DFT results

Task: estimate the DFT (PBEsol) result for In at the Al position (In_Al) (site 2 of 2) in Al1 As3 Ga2 (R3, no. 146) (on 1 of 4 sublattice sites).
Answer: energy of substitution 0.58 eV

Task: estimate the DFT (PBEsol) result for Si at the P position (Si_P) in As1 In4 N2 P1 (P3m1, no. 156) (on 1 of 4 sublattice sites).
Answer: energy of substitution 1.43 eV

Task: estimate the DFT-LDA result for Ba at the Cs position (Ba_Cs) in Cs1 H2 Rb1 (P4/mmm, no. 123) (on 1 of 8 sublattice sites) (remark: doubtful: it includes the strain energy of another functional's geometry).
Answer: energy of substitution 0.66 eV

Task: estimate the r2SCAN+D3(BJ)-ATM result for Te at the At position (Te_At) (site 3 of 3) in At4 Ta1 (C2/m, no. 12) (on 1 of 24 sublattice sites).
Answer: energy of substitution 1.14 eV

Task: estimate the PBEsol+D3 result for K substituting for Li (site 2 of 2) in hexagonal LiO (P63/mmc) (1 in 16).
Answer: energy of substitution 3.79 eV

Task: estimate the AM05 result for Cd at the Sn position (Cd_Sn) in hexagonal Ti3Sn (on 1 of 6 sublattice sites) (remark: doubtful: it includes the strain energy of another functional's geometry).
Answer: energy of substitution 1.30 eV

Task: estimate the SevenNet-0 (machine-learned potential) result for Ga at the Ge position (Ga_Ge) in Ba2 Ge3 Mg6 (P31m, no. 157) (on 1 of 9 sublattice sites).
Answer: energy of substitution 0.53 eV

Q: What does DFT (PBEsol) give for Ru at the Ti position (Ru_Ti) in S2 Ti1 (I41/amd, no. 141) (on 1 of 8 sublattice sites) (remark: doubtful)?
A: The energy of substitution is 3.18 eV.

Q: What does hybrid DFT (HSE06) give for Fe at the Ni position (Fe_Ni) in double perovskite La2NiRuO6 (on 1 of 4 sublattice sites) (remark: doubtful: it includes the strain energy of another functional's geometry)?
A: The energy of substitution is -0.30 eV.

Task: estimate the r2SCAN+D3(BJ)+SOC result for Se at the As position (Se_As) (site 2 of 2) in As3 Ga4 In4 Sb5 (P1, no. 1) (on 1 of 6 sublattice sites) (remark: doubtful).
Answer: energy of substitution -0.08 eV

Q: What does r2SCAN+D3(BJ) give for Rh substituting for Hf in 1T-HfS2 (P-3m1) (1 in 9)?
A: The energy of substitution is 5.10 eV.

Q: What does SCAN give for Pd at the Ir position (Pd_Ir) in Al1 Cu1 Ir1 Mg1 (F-43m, no. 216) (on 1 of 8 sublattice sites) (remark: doubtful: it includes the strain energy of another functional's geometry)?
A: The energy of substitution is -0.04 eV.

Task: estimate the SevenNet-0 (machine-learned potential) result for Si substituting for Al in Ta2AlC MAX phase (P63/mmc) (1 in 8).
Answer: energy of substitution -0.22 eV

Q: What does hybrid DFT (HSE06) give for Si substituting for Ge (4-fold site) in Ca2CuZn4Ge3 (C222) (1 in 9)?
A: The energy of substitution is 0.21 eV.

Q: What does MS-B86bl give for Se substituting for O (site 2 of 2) in BeH2O2 (P212121) (1 in 16) (remark: doubtful: it includes the strain energy of another functional's geometry)?
A: The energy of substitution is 4.20 eV.

Q: What does DFT (PBEsol) give for O substituting for C (site 1 of 2) in GeSi11C2 (R3m) (1 in 6)?
A: The energy of substitution is -4.32 eV.

Task: estimate the SCAN+rVV10 result for Pd at the Cd position (Pd_Cd) in Cd1 P2 Si1 (I-42d, no. 122) (on 1 of 10 sublattice sites) (remark: doubtful: it includes the strain energy of another functional's geometry).
Answer: energy of substitution 0.56 eV

Task: estimate the DFT (PBEsol) result for Nb at the Ta position (Nb_Ta) in a sheet of Hf1 S3 Se1 Ta1 (on 1 of 6 sublattice sites).
Answer: energy of substitution -0.08 eV

Q: What does DFT (PBEsol) give for Ga at the Mg position (Ga_Mg) in Ag2 Ge1 Mg1 O4 (I-4, no. 82) (on 1 of 4 sublattice sites)?
A: The energy of substitution is 1.69 eV.

Q: What does mBEEF give for Bi at the Si position (Bi_Si) (site 6 of 7) in Ge1 Si1 (P1, no. 1) (on 1 of 14 sublattice sites) (remark: doubtful: it includes the strain energy of another functional's geometry)?
A: The energy of substitution is 1.74 eV.

Q: What does r2SCAN+SOC give for Hg at the In position (Hg_In) in Al4 Au3 Ca2 In1 (P-4m2, no. 115) (on 1 of 4 sublattice sites)?
A: The energy of substitution is -0.03 eV.

Task: estimate the hybrid DFT (HSE06) result for Mg substituting for Sc in ScNb2Al (P4/mmm) (1 in 8).
Answer: energy of substitution 0.69 eV

Task: estimate the DFT (PBEsol) result for Sb at the Al position (Sb_Al) (6-fold site) in Al3 Cu2 (P-3m1, no. 164) (on 1 of 18 sublattice sites) (remark: doubtful).
Answer: energy of substitution 1.64 eV

Q: What does r2SCAN+SOC give for Si at the As position (Si_As) in As1 Ba2 (Pnma, no. 62) (on 1 of 8 sublattice sites) (remark: doubtful: it includes the strain energy of another functional's geometry)?
A: The energy of substitution is 1.78 eV.

Task: estimate the hybrid DFT (HSE06) result for Pd substituting for Si in B20 NiSi (P213) (1 in 16).
Answer: energy of substitution -1.96 eV

Q: What does DFT (PBEsol) give for S at the N position (S_N) (next to 1 Hf, 1 Ti and 4 Zr) in Hf2 N4 Ti1 Zr1 (P4mm, no. 99) (on 1 of 16 sublattice sites)?
A: The energy of substitution is 3.05 eV.

Task: estimate the DFT (r2SCAN) result for Al at the Co position (Al_Co) in Co1 Mg2 Ru1 Sb2 (C2/c, no. 15) (on 1 of 4 sublattice sites).
Answer: energy of substitution 0.09 eV

Q: What does SevenNet-l3i5 (machine-learned potential) give for Pb at the Cu position (Pb_Cu) in Ca1 Cu2 O3 (Pmmn, no. 59) (on 1 of 16 sublattice sites)?
A: The energy of substitution is -0.02 eV.

Task: estimate the AM05 result for Co at the Si position (Co_Si) in Al3 Fe2 Si1 (Fd-3m, no. 227) (on 1 of 4 sublattice sites) (remark: doubtful: it includes the strain energy of another functional's geometry).
Answer: energy of substitution 1.95 eV

Task: estimate the PET-OMat-S (machine-learned potential) result for In at the Tl position (In_Tl) in F6 Pd1 Tl2 (P-3m1, no. 164) (on 1 of 6 sublattice sites).
Answer: energy of substitution 0.38 eV

Task: estimate the r2SCAN+SOC result for C at the Ge position (C_Ge) (site 5 of 5) in Ge5 Si4 Sn3 (Cm, no. 8) (on 1 of 15 sublattice sites) (remark: doubtful).
Answer: energy of substitution 1.98 eV

Task: estimate the PET-OMat-S (machine-learned potential) result for Au substituting for Mn in Sc2MnS4 (C2/m) (1 in 4).
Answer: energy of substitution 1.78 eV